Computed values

ZnAlAsS (No. 160)
functional: PET-OMAD-S (machine-learned potential)
mean atomic volume: 21.1 Å³ per atom